## polar Pca2₁ ZrO2 with cation-site fractions of 3.12% In and 3.12% Ta, stress-free, single Zr30InTaO64 special quasirandom structure, collective polarization reversal through the nonpolar tetragonal intermediate
r2SCAN+rVV10 results
remark: this method missed its lab check; real films switch at far lower fields
forward intrinsic coercive field (maximum-slope estimate from the switching path): 10.5 MV/cm
intrinsic coercive field from the maximum slope of the switching path, backward: 11.0 MV/cm

## Pca2₁ HfO2 with 3.12% Mg on cation sites, compensated by vacancies on 1.56% of O sites, stress-free boundary conditions, one quasirandom Hf31MgO63 simulation cell, whole-cell polarization switching that swaps polar and spacer layers
r2SCAN+rVV10 results
remark: this method missed its lab check; another path to the same state is lower; real films switch at far lower fields
forward intrinsic coercive field (maximum-slope estimate from the switching path): 18.2 MV/cm
intrinsic coercive field from the maximum slope of the switching path, backward: 15.7 MV/cm

## ZrO2 in the polar orthorhombic Pca2_1 structure with Ce replacing 12.5% of the cations, the dopants filling adjacent (001) cation planes of the polar phase in turn, free of stress, Zr28Ce4O64 per cell, coherent 180° polarization switching through the tetragonal (t) phase
r2SCAN results
remark: the same calculation in r2SCAN+rVV10 missed its lab check; real films switch at far lower fields
forward intrinsic coercive field (maximum-slope estimate from the switching path): 5.2 MV/cm
intrinsic coercive field from the maximum slope of the switching path, backward: 5.3 MV/cm

## polar Pca2₁ Hf0.5Zr0.5O2 with cation-site fractions of 3.12% Lu and 3.12% Ta, stress-free, single Hf15Zr15LuTaO64 special quasirandom structure, collective polarization reversal through the Pbcm intermediate with oxygen crossing the cation planes
r2SCAN results
remark: the same calculation in r2SCAN+rVV10 missed its lab check; real films switch at far lower fields
forward intrinsic coercive field (maximum-slope estimate from the switching path): 17.0 MV/cm
intrinsic coercive field from the maximum slope of the switching path, backward: 17.2 MV/cm

## C-substituted Pca2₁ Hf0.5Zr0.5O2, 3.12% of cation sites, stress-free, single Zr16Hf15CO64 special quasirandom structure, collective polarization reversal through the Pbcm intermediate with oxygen crossing the cation planes
PBEsol results
remark: the same calculation in r2SCAN+rVV10 missed its lab check; real films switch at far lower fields
forward intrinsic coercive field (maximum-slope estimate from the switching path): 21.6 MV/cm
intrinsic coercive field from the maximum slope of the switching path, backward: 33.2 MV/cm

## polar Pca2₁ HfO2 with cation-site fractions of 6.25% Sc and 6.25% Nb, stress-free boundary conditions, one quasirandom Hf28Sc2Nb2O64 simulation cell, whole-cell polarization switching that swaps polar and spacer layers
r2SCAN+rVV10 results
remark: this method missed its lab check; another path to the same state is lower; real films switch at far lower fields
forward intrinsic coercive field (maximum-slope estimate from the switching path): 15.6 MV/cm
intrinsic coercive field from the maximum slope of the switching path, backward: 15.5 MV/cm

## Si-substituted Pca2₁ HfO2, 6.25% of cation sites, biaxially strained (0%) (001) film, single Hf30Si2O64 SQS, coherent polarization reversal through the tetragonal structure
PBEsol results
remark: the same calculation in r2SCAN+rVV10 missed its lab check; the tetragonal structure is distorted; real films switch at far lower fields
forward intrinsic coercive field (maximum-slope estimate from the switching path): 12.7 MV/cm
intrinsic coercive field from the maximum slope of the switching path, backward: 13.8 MV/cm

## Y,Ce-codoped polar orthorhombic (Pca2_1) HfO2 with Y on 6.25% and Ce on 3.12% of the cation sites and compensating vacancies on 1.56% of the O sites, stress-free boundary conditions, one quasirandom Hf29Y2CeO63 simulation cell, whole-cell polarization switching that swaps polar and spacer layers
PBEsol results
remark: the same calculation in r2SCAN+rVV10 missed its lab check; another path to the same state is lower; real films switch at far lower fields
forward intrinsic coercive field (maximum-slope estimate from the switching path): 16.1 MV/cm
intrinsic coercive field from the maximum slope of the switching path, backward: 12.3 MV/cm